Calculated properties

Nb3Zr3GeSi2 (P-62m) was studied in HSE06 hybrid DFT, where its density of states within about 0.4 eV of the Fermi energy equals 0.466 states/eV per atom.
Within DFT (PBEsol), Tl2MnCl6 (thallium manganese chloride) (Fm-3m) is found to have a heat of formation of -1.01 eV atom⁻¹.
Hf substituting for Ag in AgBC4N4 (P-43m) (1 in 4) was studied in DFT-LDA, where its total spin magnetic moment of the cell equals 1 μB and its largest local magnetic moment (spin contribution) equals 0.395 μB.
A neutral Mg vacancy in MgZn2O3 (magnesium zinc oxide) (I-4m2) (30-atom supercell, referenced to the pure elements) was studied in SevenNet-0 (machine-learned potential), where its defect formation enthalpy ΔHf equals 7.93 eV.
A P-on-S substitution (next to 3 Re) in SnRe3S4Te4 (R3m) (1 of 16 replaced) was studied in DFT (PBEsol), where its density of states within about 0.4 eV of the Fermi energy equals 0.417 states/eV per atom.
LaScGa2 (P4/mmm) was studied in HISS, where its bulk modulus B equals 70 GPa.
Within HSE06 hybrid DFT, a (010)-oriented intermetallic La3Rh2In3 surface (C2/m) (4.8 Å slab) is found to have a vacuum work function of 3.11 eV.
A Pd-on-Ti substitution in intermetallic TiAl2 (I41/amd) (1 of 8 replaced) was studied in HSE06 hybrid DFT, where its substitution energy equals -0.11 eV.
Within r2SCAN meta-GGA, intermetallic Ru2Cu3Pt5Al4 (Amm2) is found to have an avg. distance from Pt to its 12 NNs of 2.697 Å.
The (010) face of NaHgSe (sodium mercury selenide) (C2/m) (5.4 Å slab) was studied in HSE12, where its VBM depth below vacuum equals 5.47 eV.
A neutral Si vacancy in YPd2Si (yttrium palladium silicide) (P63/mmc) (32-atom supercell, referenced to the pure elements) was studied in PET-MAD-S 1.6 (machine-learned potential), where its defect formation enthalpy ΔHf equals 2.50 eV.
Within r2SCAN+SOC, the (010) face of Mg3HfTi2N6 (magnesium hafnium titanium nitride) (C2/m) (4.6 Å slab) (remark: doubtful: it includes the strain energy of another functional's geometry) is found to have a surface formation energy of 3.06 J/m^2.
Te (P3121) was studied in r2SCAN meta-GGA, where its computed largest spacing between adjacent energy levels near the Fermi level equals 0.485 eV and its computed energy separation between the highest filled and lowest empty states equals 0.485 eV. Experiment gives it a band gap of 0.33 eV (0 K).
a (010)-oriented Bi3SeS3 surface (P21/m) (5.7 Å slab) was studied in HSE06 hybrid DFT (remark: doubtful: it includes the strain energy of another functional's geometry), where its surface formation energy equals 0.28 J/m^2.
a (110)-oriented intermetallic Ta5W4Ru surface (P4/mmm) (9.0 Å slab) was studied in rev-vdW-DF2, where its vacuum work function equals 5.02 eV.
TiMo3Ga2C2 (titanium molybdenum gallium carbide) (P3m1) was studied in PET-MAD-S 1.6 (machine-learned potential), where its bulk modulus B equals 160 GPa.
a (101)-oriented SrB2C2 surface (I4/mcm) (8.9 Å slab) was studied in HISS, where its electron affinity (EA) equals 2.76 eV.
The (010) face of Sc2Te3 (scandium telluride) (P21/m) (6.1 Å slab) was studied in MS1, where its VBM depth below vacuum equals 5.24 eV.
The (100) surface of CoSe2 (C2/m) (8.8 Å film) was studied in r2SCAN meta-GGA, where its computed band gap equals 0.00 eV. When bulk CoSe2 (pyrite, Pa-3) is measured, the band gap is 0 eV (a metal, no gap).
A 2D slab of WNbS3Se (Pm) (layer number N = 1) was studied in rVV10, where its density of states within about 0.2 eV of the Fermi energy equals 0.481 states/eV per atom.
A neutral Pt vacancy (8-fold site) in Y2HfPt3Si4 (yttrium hafnium platinum silicide) (P-4m2) (30 atoms per supercell) was studied in DFT (PBEsol), where its density of states within about 0.4 eV of the Fermi energy equals 0.387 states/eV per atom.
Within r2SCAN meta-GGA, a W-on-Cu substitution in stannite-type ZnCu2GeSe4 (1 of 8 replaced) is found to have an a of 5.637 Å, a unit-cell edge length c of 11.30 Å, a mean dopant–neighbour distance over the 4 closest atoms of 2.404 Å and a ΔV_atom/V_atom of 2.979 %.
A sheet of CrSeI (P21/m) (2 layers) was studied in r2SCAN+rVV10 (remark: doubtful), where its average electron effective mass equals 0.48 m_0.
ZrICl (Cm) was studied in r2SCAN+D3(BJ), where its GH equals 14.65 GPa, its polycrystalline Young's modulus (Hill) equals 36.66 GPa and its isotropic Poisson ratio (VRH) equals 0.251.